Computed values

SrMg5Sb4 (space group P-3m1) was studied in HSE06 + spin-orbit coupling, where its undoped conductivity σ divided by scattering time τ at 600 K equals 0.0075 ×10¹⁸ per Ω m s.

the BaSi–In2AsP(001) interface was studied in r²SCAN, where its interfacial energy equals -0.66 J m-2.

Neutral V_{Ta} in Bi4Ta2O11 (bismuth tantalum oxide) (space group P-1) (2i, frac. coords. 0.41 0.2 0.69, μ_Ta at the Ta-rich limit) was studied in r²SCAN (remark: ends as Bi on Ta's site beside a vacancy of Bi), where its ΔM_tot equals 1 Bohr magnetons.

Within r2SCAN with HSE06 band edges, S on F's site in Ba3Sc(CO3)F7 (space group Cmcm) (site 16h at 0.12 0.24 0.5, in the growth that favours it most) (remark: further charges may be stable) is found to have a defect formation energy at the valence band maximum (q = +2) of -0.79 eV.

Within r2SCAN+rVV10, the 189Os Mössbauer spectrum of Fr2OsO3 (francium osmium oxide) (space group P63/mmc) is found to have an osmium nuclear quadrupole coupling e²Qq of 5.46 mm/s, a main component Vzz of the EFG tensor at Os of 7.66 ×10²¹ V/m² and an asymmetry parameter η of the Os EFG tensor of 0.00.

Within r2SCAN+rVV10, K2PbHgI6 (potassium lead mercury iodide) (space group P1) is found to have a main component Vzz of the EFG tensor at Hg of 14.3 ×10²¹ V/m², an asymmetry parameter η of the Hg EFG tensor of 0.61, a magnitude of CQ(Hg) of 133 MHz and a highest zero-field quadrupole resonance frequency of the Hg nuclei of 70.7 MHz.

Within r2SCAN + spin-orbit coupling, Ta3NbFe8 (space group R3m) is found to have an orbital moment of Nb for c-axis magnetisation of -0.018 Bohr magnetons and a mL(Nb) with spins along the a direction of -0.032 Bohr magnetons.

The 193Ir Mössbauer spectrum of CoRh4Ir4 (space group I4/mmm) was studied in r²SCAN, where its ΔEQ(Ir) equals -0.82 mm/s, its main component Vzz of the EFG tensor at Ir equals -5.25 ×10²¹ V/m² and its asymmetry parameter η of the Ir EFG tensor equals 0.27.

NiPd8Au2 (space group P-1) was studied in r²SCAN, where its magnitude of CQ(Au) equals 32.8 MHz and its highest zero-field quadrupole resonance frequency of the Au nuclei equals 18.7 MHz.

Within r2SCAN + spin-orbit coupling, intermetallic Hf3Zr3FeSn2 (space group P-62m) is found to have a magnetic anisotropy constant K of 0.59 MJ/m³ and a MCA energy of 0.70 meV per magnetic atom.

NiMn3O8 (nickel manganese oxide) (space group R-3m) was studied in r2SCAN + spin-orbit coupling, where its mL(Mn) with spins along the a direction equals -0.011 Bohr magnetons.

Within r²SCAN, intermetallic La3Mg3Ir2In (space group P-62m) is found to have a main component Vzz of the EFG tensor at Ir of 19.2 ×10²¹ V/m², an asymmetry parameter η of the Ir EFG tensor of 0.00, a magnitude of CQ(Ir) of 378 MHz and a highest zero-field quadrupole resonance frequency of the Ir nuclei of 189 MHz.

Ba2SrB6O12 (space group R-3c) (at a temperature of 300 K) was studied in r²SCAN, where its lattice component of thermal conductivity (κl) equals 2.1 W/m·K, its lattice thermal conductivity without isotope scattering equals 2.2 W/m·K, its lattice thermal conductivity κL for 100 nm grains equals 1.6 W/m·K, its lattice thermal diffusivity (D_lat) equals 1.1 mm²/s and its mode-heat-capacity-weighted average anharmonic linewidth as a percentage of frequency equals 2.8.

Ca2Sc2Si2O (space group I4/mmm) was studied in HSE06 + spin-orbit coupling, where its intrinsic carrier density at room temperature equals 7e+19 cm^-3, its intrinsic carrier density at 600 K equals 1.1e+20 cm^-3 and its intrinsic carrier density at 900 K equals 1.5e+20 cm^-3.

The 197Au Mössbauer spectrum of Na3AuO3 (sodium gold oxide) (space group P42/mnm) was studied in r²SCAN, where its ΔEQ(Au) equals 2.34 mm/s, its main component Vzz of the EFG tensor at Au equals 21.7 ×10²¹ V/m² and its asymmetry parameter η of the Au EFG tensor equals 0.29.

Within HSE06 + spin-orbit coupling, BaNi2S4 (barium nickel sulfide) (space group P21/m) is found to have an undoped conductivity σ divided by scattering time τ at 900 K of 5.2e-05 ×10¹⁸ per Ω m s.